Calculated properties

Be on Si's site next to Sc on Si's site in 4H-SiC [P63mc] (in its lowest form at each charge) was studied in DD-r2SCAN (remark: not checked against measurements), where its defect relaxation volume in charge state -2 at EF = E_VBM equals 8.1 Å³, its ΔV_rel (q = -2, EF = EC) equals 7.1 Å³, its strain derivative of the defect formation energy, dE_f/dε, for biaxial tension in the (001) plane, q = -2, EF at the VBM equals -250 meV/%, its dE_f/dε for uniaxial stress ∥ [100] (ε > 0 in tension, q = -2, EF = E_VBM, min. over orientations) equals -100 meV/% and its upper limit over orientations of the formation energy vs. tensile strain slope, uniaxial stress along [100], charge -2, Fermi energy at the valence band edge equals -99 meV/%. Al on C's site next to Be on C's site in C [Fd-3m] (in its lowest form at each charge) was studied in DFT (r2SCAN), where its defect relaxation volume in charge state -1 at EF = E_VBM equals 10.1 Å³, its ΔV_rel (q = -1, EF = EC) equals 9.3 Å³, its strain derivative of the defect formation energy, dE_f/dε, for biaxial tension in the (001) plane, q = -1, EF at the VBM equals -507 meV/%, its dE_f/dε for uniaxial stress ∥ [110] (ε > 0 in tension, q = -1, EF = E_VBM, min. over orientations) equals -359 meV/% and its upper limit over orientations of the formation energy vs. tensile strain slope, uniaxial stress along [110], charge -1, Fermi energy at the valence band edge equals -141 meV/%.